According to WC, tetragonal hafnium nitride (Hf₂N) [I4₁/amd] (remark: doubtful: it includes the strain energy of another functional's geometry) has a total-energy difference E − E_P3̄m1 of 9.44 meV/atom.

At the hybrid DFT (HSE06) level, La2O3 [R-3c] (remark: doubtful: it includes the strain energy of another functional's geometry) shows a total-energy difference E − E_P3̄m1 of 38.32 meV/atom.

According to vdW-DF, orthorhombic Hf₂N₂Se [Immm] (remark: doubtful: it includes the strain energy of another functional's geometry) has a total-energy difference E − E_P3̄m1 of 14.84 meV/atom.

According to BLYP, tetragonal strontium silver selenide (SrAg₂Se₂) [I4/mmm] has a total-energy difference E − E_P3̄m1 of 96.04 meV/atom.

At the hybrid DFT (HSE06) level, monoclinic barium silicide (BaSi₂) [C2/m] (remark: doubtful: it includes the strain energy of another functional's geometry) shows a total-energy difference E − E_P3̄m1 of 73.89 meV/atom.

At the RPA@r2SCAN level, rhombohedral scandium silver telluride (ScAgTe₂) [R3m] shows a total-energy difference E − E_P3̄m1 of 2.08 meV/atom.

At the rSCAN level, orthorhombic niobium carbide (Nb₂C) [Pnnm] (remark: doubtful: it includes the strain energy of another functional's geometry) shows a total-energy difference E − E_P3̄m1 of 1.37 meV/atom.